{"formula": "amorphous SiO2 with 4.1 OH groups/nm²", "case": "C atom (in C7H11NZr; bonded to 3 H and N; one of 2 alike) of the adsorbed product of the step O-H* + O-Zr(C5H5)(NMe2)2* → (O)2Zr(C5H5)(NMe2)* + HNMe2 (earlier: ZrCp(NMe2)3 binds at O-H and loses NMe2 as HNMe2), at a coverage of 0.69/nm²", "xc": "HSE06 ΔSCF on r2SCAN+rVV10 geometries", "remark": "not checked against measurements; one small patch, and a learned potential made the glass; the surface is metastable, as it has a lower form; the product may have lower forms", "core-level C 1s binding-energy shift (relative to C bonded to 3 H and N in gaseous ZrCp(NMe2)3) [eV]": 0.45}